Computed values

Compound  Symmetry  Case  Functional  Remark  E_vac − E_F [eV]  experiment
GaAg2AuLa4(11-20) surface  R-3m  7.9 Å film  MVS  -  3.1  -
Ga5Ge(100) surface  Cmmm  11.7 Å film  DFT (LDA)  -  4.5  -
BiSr2F2  -  (101)-oriented film, about 8 Å thick (on the ordered crystal's own axes), with Cl for the outermost F  DFT (r2SCAN)  -  2.9  -
AlZr2Si2(010) surface  C2/c  10.4 Å film  DFT (r2SCAN)  -  3.8  -
AlYMg(10-10) surface  P63/mmc  13.1 Å film  DFT (r2SCAN)  -  3.6  -
Co3PtNi2  P3m1  (11-20) surface, 5.1 Å film  DFT (r2SCAN)  -  4.6  -
AuCo2Zr2(100) surface  P4/mbm  10.3 Å film  DFT (LDA)  -  3.9  -
GeSeTe  P3m1  2D sheet, 3 layers  HSE06+D3(BJ)  doubtful  5.3  -
Ga6YCa2  -  (10-10)-oriented film, about 13 Å thick ({11-20} on the underlying hexagonal axes), with Sc for the outermost Ca  DFT-PBEsol  -  4.5  -
V2MnPd8  C2/m  (001) surface, 11.7 Å film  DFT (r2SCAN)  -  4.3  -
RhLaSiN(100) surface  P4/nmm  7.9 Å film  DFT-PBEsol  -  3.3  -
Nb6CN2(10-10) surface  P-31m  9.2 Å film  DFT (r2SCAN)  -  3.5  -
NiTiSi(10-10) surface  P-62m  15.7 Å film  BEEF-vdW  -  3.8  -
NiNbTi(010) surface  Ima2  12.1 Å film  DFT-PBEsol  -  3.7  -
MoTi3C4(010) surface  C2/m  7.6 Å film  DFT (r2SCAN)  -  3.9  -
AlCuCoIr(110) surface  F-43m  4.1 Å film  DFT (r2SCAN)  -  4.7  -
ZnRh2Ge(110) surface  P4/mmm  4.2 Å film  hybrid DFT (HSE06)  -  4.7  -
Ni2Pt3Co(010) surface  C2/m  8.0 Å film  DFT (r2SCAN)  -  4.6  -
CrTa12(10-11) surface  R-3m  13.8 Å film  HSE12  -  4.2  -
VAgSrTe3(010) surface  P21/m  4.2 Å film  DFT-PBEsol  -  4.2  -
Pd3Se2(0001) surface  R32  5.2 Å film  DFT (r2SCAN)  -  5.4  -
HgSnS2(110) surface  P-1  9.2 Å film  r2SCAN-L  -  4.7  -
PtZr2Si2Ge  -  (100)-oriented film, about 8 Å thick (on the ordered crystal's own axes), with Ta for the outermost Ge  DFT-PBEsol  -  4.2  -
CoFeTi2Sb2(110) surface  I-42d  8.3 Å film  DFT-PBEsol  -  4.2  -
Zn2AgPd8  -  (010)-oriented film, about 10 Å thick (on the ordered crystal's own axes), with Ni for the outermost Pd  DFT (r2SCAN)  doubtful: the cells may differ in a second way, such as a distortion that only some of them made, so their differences needn't come from the stated change  4.6  -
V3Ga2  -  (100) film, about 10 Å thick, with In for the outermost Ga  DFT-PBEsol  -  4.4  -
body-centered cubic Au(311) surface  -  12.2 Å film  HISS  -  5.3  Au (phase not stated): work function 5.1 eV (measured in UHV)
W2GeSi3(001) surface  P21/m  7.9 Å film  r2SCAN+SOC  -  4.8  -
Nb2LaKO6(100) surface  I-42m  11.3 Å film  DFT-PBEsol  -  2.9  -
RuNbP(001) surface  Pnma  7.1 Å film  r2SCAN+D3(BJ)-ATM  -  4.1  -
PtU(001) surface  Cmcm  7.9 Å film  DFT (r2SCAN)  doubtful  3.6  -
Bi2U(100) surface  P4/nmm  4.4 Å film  DFT (LDA)  not the ground state; doubtful: the cells may differ in a second way, such as a distortion that only some of them made, so their differences needn't come from the stated change  4.7  -